{"formula": "cubic strontium titanate", "sg": "Pm-3m, no. 221", "case": "Ge substitutional on Ti (GeTi), with the pure elements as reservoirs", "xc": "HSE", "remark": "a hybrid suits this metal reservoir poorly; not checked against measurements", "midgap formation energy [eV]": 4.86, "preferred defect charge q with the electron chemical potential at mid-gap [e]": 0.00, "E_form at the VBM (q = 0) [eV]": 4.86}
{"formula": "gas-phase dissociative ionization e⁻ + VMe3 → VMe2 + CH3⁺ + 2 e⁻", "xc": "PBE0-D3(BJ)//ωB97X-D3(BJ)", "remark": "not checked against measurements", "thermochemical threshold E_th(0 K) [eV]": 12.23}
{"formula": "low-density amorphous InGaZnO4 (4.75 g/cm³)", "case": "Ga atom (neighbours O at 1.84, 1.87 and 1.92 Å; H at 1.60 Å; nearest metal Ga at 3.07 Å; 1.6 Å from the defect) at interstitial H (charge -1; as H on metal; nearest metals Ga at 1.6 Å, Zn at 2.1 Å, Ga at 3.2 Å, Zn at 3.4 Å and In at 3.7 Å)", "xc": "LAK ΔSCF on r2SCAN geometries", "remark": "not checked against measurements; a learned potential made the glass; usually not the lowest form at this charge; without the cell's charged background, about 0.2 eV higher per unit of positive charge", "Ga 2p XPS binding energy shift vs. the mean over Ga atoms in the defect-free film [eV]": -0.25}
{"formula": "cobalt disilicide", "sg": "Fm-3m, no. 225", "case": "fluorite-type structure, under a constant hydrostatic pressure of 4 GPa, in tension along [100], other stresses relaxed, stress and strain counted from the hydrostatic state", "xc": "RPBE", "σ_true at 1% tensile strain [GPa]": 1.21, "σ_true at 2.5% tensile strain [GPa]": 2.83, "σ_true at 5% tensile strain [GPa]": 5.28, "σ_true at 7.5% tensile strain [GPa]": 7.56, "σ_true at 10% tensile strain [GPa]": 9.71, "σ_true at 12.5% tensile strain [GPa]": 11.6}
{"formula": "the gas-phase dissociation MgCl(NMe2) → Mg(NMe2) + Cl", "xc": "PBE0-D3(BJ)//ωB97X-D3(BJ)", "remark": "not checked against measurements", "bond dissociation energy at 0 K [eV]": 4.68}
{"formula": "clean Mo(110)", "case": "C atom (in C10H14CuO4; bonded to O and 2 C, and to Mo of the surface; one of 2 alike) of the adsorbed product of the step Cu(acac)2 → Cu(acac)* + acac*, coverage 0.89 per nm²", "xc": "PBEsol ΔSCF on r2SCAN+rVV10 geometries", "remark": "its lab check passed, but had no case like this; the product may have lower forms", "Fermi-referenced C 1s XPS binding energy calibrated to a single measured peak [eV]": 286.09}
{"formula": "B segregated at the Σ3 (112)[1-10] symmetric tilt grain boundary in fcc Rh", "case": "one solute atom per 0.71 nm²", "xc": "RPBE", "remark": "the same calculation in r2SCAN missed its lab check", "ΔE_seg for the lowest-energy segregation site, bulk Rh interstitial reference (negative = attractive) [eV]": -0.95}
{"formula": "amorphous Si3N4 with 4.3 NH2 and 4.3 NH per nm²", "case": "reaction Mo(CO)6 → MoC6O6(NH2)* (in which the surface's Si-N bond parts, with what it took from the surface in brackets) at a full inhibitor layer of CF3COOH (bound by CF3COOH + NH2* → C2O2F3* + NH3; 3.4 per nm²), less one molecule per cell,, 1.16 nm² cell, gas at 10 Pa", "xc": "transition-state theory on r2SCAN+rVV10", "remark": "not checked against measurements; its edge-sharing tetrahedra may be unusually reactive; one patch of a glass that a learned potential made; the slab has a lower form; with estimated vibrations", "log10(r_net / s⁻¹) per site at 150 °C, competing reactions neglected": -18.0, "log10(r_net / s⁻¹) per site at 250 °C, competing reactions neglected": -14.6, "log10(r_net / s⁻¹) per site at 350 °C, competing reactions neglected": -12.3}
{"formula": "Y on pristine free-standing 1L h-BN (single atom)", "xc": "r2SCAN+rVV10", "remark": "this method missed its lab check", "binding strength at the deepest site, measured from the isolated atom (positive if bound) [eV]": 0.61, "energy at the top of the pass-through barrier, relative to the atom far from the sheet [eV]": 5.49, "formation energy at the most stable site, referenced to bulk Y [eV]": 3.72, "saddle-point energy for Y permeation through the sheet, relative to bulk Y [eV]": 9.82}
{"formula": "Hf0.5Zr0.5O2 in the tetragonal P42/nmc structure with Er replacing 18.8% of the cations, charge-balanced by vacancies on 4.69% of the O sites", "case": "stress-free, one quasi-random Hf13Zr13Er6O61 cell", "xc": "r²SCAN", "remark": "the same calculation in r2SCAN+rVV10 missed its lab check; the polar phase is strongly distorted; a more distorted form of the stress-free polar phase is lower; the tetragonal cell is distorted, and is tetragonal only on average; nearer to cubic than to tetragonal", "relative energy with respect to the ferroelectric Pca2_1 phase [meV per formula unit]": -63.8}
{"formula": "the aqueous half-reaction [Fe(C5H7O2)(H2O)4]²⁺ + e⁻ ⇌ [Fe(C5H7O2)(H2O)4]⁺", "case": "ligand, in any protonation state: acetylacetonate", "xc": "ωB97M-V/C-PCM//B3LYP-D4 with no outer waters and a literature proton hydration energy", "remark": "the same calculation in ωB97M-V/SMD missed its lab check", "standard redox potential (vs. SHE) [V]": 1.58}
{"formula": "amorphous SiO2 surface bearing 4.1 OH groups per nm²", "case": "reaction O-H* + Mo(cht)(CO)3 → O-Mo(CO)3(cht·H)* (Mo(cht)(CO)3 = tricarbonyl(cycloheptatriene)molybdenum) at a full inhibitor layer of bis(dimethylamino)dimethylsilane (bound by SiMe2(NMe2)2 + H* → SiC4H12N* + C2H7N; 2.1 per nm²), 1.45 nm² cell", "xc": "r2SCAN+rVV10", "remark": "not checked against measurements; one patch of a glass that a learned potential made; the slab has a lower form", "ΔE‡ relative to the separated reactants [eV]": 0.87, "activation energy from the adsorbed state [eV]": 1.71, "transition-state energy difference between the inhibited and uninhibited surfaces (inhibited − uninhibited, each at its best site) [eV]": 0.82, "adsorbed-product state energy with respect to the isolated reactants [eV]": 0.23}
{"formula": "Br⁺ fragment ion production via e⁻ + RuBr2(CO) → RuBr(CO) + Br⁺ + 2e⁻ in the gas phase", "xc": "B2GP-PLYP-D3(BJ)//ωB97X-D3(BJ)", "remark": "not checked against measurements; a ground state's spin is unsure", "thermochemical threshold E_th(0 K) [eV]": 14.58}
{"formula": "amorphous indium gallium oxide with an atomic In:Ga ratio of 3:1", "case": "H atom (of a hydroxyl; nearest O at 0.978 and 1.88 Å; its O has Ga at 1.91 Å (which has 5 O), Ga at 1.95 Å (5 O)) at interstitial H (charge +1; as a hydroxyl; nearest metals Ga at 2.4 Å, In at 2.5 Å, Ga at 2.5 Å, In at 2.6 Å and In at 3.3 Å)", "xc": "HSE06 on r2SCAN geometries", "remark": "such values missed their lab check, which had only other elements; a learned potential made the glass", "C_Q(²H) [MHz]": 0.246, "EFG tensor asymmetry": 0.09}
{"formula": "one Na atom on free-standing monolayer 1H-MoS2 with one S vacancy in the upper face", "case": "where it lands from above", "xc": "r2SCAN+rVV10", "q_Bader(Na) [e]": 0.89, "local magnetic moment on the Na atom from Hirshfeld partitioning [μB]": 0.01, "net magnetic moment (spin) [μB]": 1, "nearest-neighbour Na–Mo distance [Å]": 3.30}
{"formula": "interface-adjacent O vacancy in the Al2O3/4H-SiC(0001) heterostructure", "case": "1.8 Å into the amorphous Al2O3 from interface 2, the C face, (000-1), of 4H-SiC against Al2O3, at a site bonded to 3 Al", "xc": "HSE", "remark": "one site in one model; this method missed its lab check", "isotropic HFCC (27Al) of the atom with the largest spin population, charge state +1 [MHz]": 211.8}